DFT results

| formula | symmetry | functional | remark | E_f [eV per atom] |
|---|---|---|---|---|
| Fe-Mn-Pt-Ag compound Fe3Mn2Pt4Ag3 | P2/m | hybrid DFT (HSE06) | doubtful: it includes the strain energy of another functional's geometry | -0.21 |
| Ti3Mo | Imma | DFT (PBEsol) | - | 0.00 |
| PbAl2SnO6 | Amm2 | vdW-DF-cx | - | -2.20 |
| Ga5AlSb3As3 | P3m1 | DFT (LDA) | doubtful: it includes the strain energy of another functional's geometry | -0.19 |